| crystal | case | method | remark | result |
|---|---|---|---|---|
| the aqueous equilibrium [Ru(NO3)(H2O)5]⁺ ⇌ [Ru(NO3)(OH)(H2O)4] + H⁺ | ligand, in any protonation state: nitrate | ωB97M-V/C-PCM//B3LYP-D4 with no outer waters and a literature proton hydration energy | the same calculation in ωB97M-V/SMD missed its lab check | negative base-10 logarithm of the acid dissociation constant at 25 °C 10.9 |
| the aqueous equilibrium [WO(C6H6O7)(OH)2] ⇌ [WO2(C6H6O7)(OH)]⁻ + H⁺ | ligand, in any protonation state: citrate | LC-ωPBE-D3(BJ)/SMD//B3LYP-D4 with no outer waters and a literature proton hydration energy | the same calculation in ωB97M-V/SMD missed its lab check; the method's mean absolute error on like measurements is 4.1 log units | negative base-10 logarithm of the acid dissociation constant at 25 °C 1.5 |
| aqueous-phase conversion of [Ge(C2H3O2)(OH)4]⁻ to [Ge(C2H3O2)(OH)5]²⁻ that consumes H2O and liberates H⁺ | ligand, in any protonation state: acetate | r2SCAN-D4/SMD//B3LYP-D4 with 12 explicit outer waters | the same calculation in ωB97M-V/SMD missed its lab check; the method's mean absolute error on like measurements is 2.6 log units | negative base-10 logarithm of the acid dissociation constant at 25 °C 8.3 |
| the aqueous equilibrium [Co(NO3)(H2O)5]⁺ ⇌ [Co(NO3)(OH)(H2O)4] + H⁺ | ligand, in any protonation state: nitrate | ωB97M-V/SMD//B3LYP-D4 with no outer waters and a literature proton hydration energy | this method missed its lab check; the method's mean absolute error on like measurements is 4.1 log units | negative base-10 logarithm of the acid dissociation constant at 25 °C 9.2; standard reaction Gibbs energy at 25 °C 52.7 kJ/mol |
| protolytic equilibrium [GaF3(H2O)3] ⇌ [GaF3(OH)(H2O)2]⁻ + H⁺ in aqueous medium | - | ωB97M-V/C-PCM//B3LYP-D4 with no outer waters and a literature proton hydration energy | the same calculation in ωB97M-V/SMD missed its lab check | negative base-10 logarithm of the acid dissociation constant at 25 °C 5.9 |
| protolytic equilibrium [WOF4(H2O)] ⇌ [WOF4(OH)]⁻ + H⁺ in aqueous medium | - | PBE0-D3(BJ)/SMD//B3LYP-D4 with no outer waters and a literature proton hydration energy | the same calculation in ωB97M-V/SMD missed its lab check; the method's mean absolute error on like measurements is 4.1 log units | negative base-10 logarithm of the acid dissociation constant at 25 °C -4.0 |
| protolytic equilibrium [ReO3Cl(H2O)2] ⇌ [ReO3Cl(OH)(H2O)]⁻ + H⁺ in aqueous medium | - | LC-ωPBE-D3(BJ)/SMD//B3LYP-D4 with no outer waters and a literature proton hydration energy | the same calculation in ωB97M-V/SMD missed its lab check; the method's mean absolute error on like measurements is 4.1 log units | negative base-10 logarithm of the acid dissociation constant at 25 °C 0.9 |
| reaction [Cu(HSO4)(H2O)5]⁺(aq) ⇌ [Cu(SO4)(H2O)5](aq) + H⁺(aq) | ligand, in any protonation state: sulfate | ωB97M-V/C-PCM//B3LYP-D4 with no outer waters and a literature proton hydration energy | the same calculation in ωB97M-V/SMD missed its lab check | negative base-10 logarithm of the acid dissociation constant at 25 °C -4.2 |
| the aqueous equilibrium [Sb(C2H3O2)(OH)2(H2O)] ⇌ [Sb(C2H3O2)(OH)3]⁻ + H⁺ | ligand, in any protonation state: acetate | PBE0-D3(BJ)/SMD//B3LYP-D4 with 12 explicit outer waters | the same calculation in ωB97M-V/SMD missed its lab check; the method's mean absolute error on like measurements is 2.2 log units | negative base-10 logarithm of the acid dissociation constant at 25 °C 5.5 |
| the aqueous equilibrium C2H3O3⁻ ⇌ C2H2O3²⁻ + H⁺ | ligand, in any protonation state: glycolate | ωB97M-V/SMD//B3LYP-D4 with no outer waters and a literature proton hydration energy | this method missed its lab check; the method's mean absolute error on like measurements is 3.0 log units | negative base-10 logarithm of the acid dissociation constant at 25 °C 25.5; standard reaction Gibbs energy at 25 °C 145.6 kJ/mol |
| the aqueous equilibrium [MoO2(H2PO4)2(H2O)2] ⇌ [MoO2(H2PO4)2(OH)(H2O)]⁻ + H⁺ | ligand, in any protonation state: phosphate | PBE0-D3(BJ)/SMD//B3LYP-D4 with no outer waters and a literature proton hydration energy | the same calculation in ωB97M-V/SMD missed its lab check; the method's mean absolute error on like measurements is 4.1 log units | negative base-10 logarithm of the acid dissociation constant at 25 °C -3.6 |
| deprotonation of aqueous [Ga(NH3)3(H2O)3]³⁺ to give [Ga(NH3)3(OH)(H2O)2]²⁺ and H⁺ | - | PBE0-D3(BJ)/SMD//B3LYP-D4 with 12 explicit outer waters | the same calculation in ωB97M-V/SMD missed its lab check; the method's mean absolute error on like measurements is 2.2 log units | negative base-10 logarithm of the acid dissociation constant at 25 °C 1.5 |